Simulation summary

Q: What does r2SCAN meta-GGA give for orthorhombic Ge2N3H [Cmc2_1, #36]?
A: The volumetric mass density is 4.51 g/cm3, the formation energy with respect to competing phases is -8 meV atom⁻¹ and the cohesive energy of the solid is 4.29 eV atom⁻¹.

Task: estimate the r2SCAN+rVV10 result for orthorhombic antimony(III) bromide [Cmcm, #63].
Answer: volumetric mass density 5.27 g/cm3, formation energy with respect to competing phases 81 meV atom⁻¹ and cohesive energy of the solid 2.39 eV atom⁻¹
In experiments on SbBr3 (alpha, P212121), the density is 4.36 g/cm³ (calculated from X-ray cell). In experiments on SbBr3 (phase not stated), the cohesive energy is 2.25 eV per atom (heats of formation).

Q: What does r2SCAN meta-GGA give for tetragonal gallium(III) antimonide [I-4m2, #119]?
A: The volumetric mass density is 6.78 g/cm3, the formation energy with respect to competing phases is 304 meV atom⁻¹, the cohesive energy of the solid is 2.62 eV atom⁻¹ and the electronic DOS g(EF) is 0.36 per eV per atom.
Experiment gives GaSb (F-43m) a cohesive energy of 2.96 eV per atom (heats of formation). Experiment gives GaSb (zincblende, F-43m) a density of 5.613 g/cm³.

Q: What does r2SCAN+D4 give for hexagonal arsenous iodide [P6_3/mmc, #194]?
A: The volumetric mass density is 4.15 g/cm3 and the formation energy with respect to competing phases is 218 meV atom⁻¹.
As measured, AsI3 (R-3) has a density of 4.69 g/cm³ (298 K).

Q: What does rev-vdW-DF2 give for triclinic AuSe6Br2 [P-1, #2]?
A: The volumetric mass density is 5.79 g/cm3, the formation energy with respect to competing phases is 48 meV atom⁻¹ and the electronic DOS g(EF) is 0.53 per eV per atom.

Q: What does r2SCAN meta-GGA give for Ba16Re6O37 [C2/m]?
A: The volumetric mass density is 6.81 g/cm3, the formation energy with respect to competing phases is -29 meV atom⁻¹ and the cohesive energy of the solid is 5.74 eV atom⁻¹.

Q: What does DFT (PBEsol) give for tsumoite (bismuth monotelluride)?
A: The volumetric mass density is 8.31 g/cm3 and the electronic DOS g(EF) is 0.02 per eV per atom.
As measured, BiTe (P-3m1) has a density of 8.16 g/cm³ (tsumoite, hexagonal).

Task: estimate the r2SCAN meta-GGA result for K2Mg(CO3)2 [R-3m].
Answer: volumetric mass density 2.81 g/cm3, formation energy with respect to competing phases -12 meV atom⁻¹ and cohesive energy of the solid 5.30 eV atom⁻¹
In experiments on it, the density is 2.671 g/cm³ (single crystal).

Task: estimate the DFT-LDA result for tetragonal Th2Zn [I4/mcm, #140].
Answer: volumetric mass density 11.71 g/cm3 and electronic DOS g(EF) 1.04 per eV per atom

Q: What does r2SCAN+rVV10 give for rhombohedral silver chromium diselenide [R3m, #160]?
A: The volumetric mass density is 6.33 g/cm3, the formation energy with respect to competing phases is 1 meV atom⁻¹ and the cohesive energy of the solid is 3.65 eV atom⁻¹.

Q: What does r2SCAN meta-GGA give for Li3(N3)Br2 [C2/m]?
A: The volumetric mass density is 2.37 g/cm3.

Task: estimate the r2SCAN meta-GGA result for Ti4ON3 [R-3m].
Answer: volumetric mass density 5.41 g/cm3, formation energy with respect to competing phases 30 meV atom⁻¹, cohesive energy of the solid 6.62 eV atom⁻¹ and electronic DOS g(EF) 0.42 per eV per atom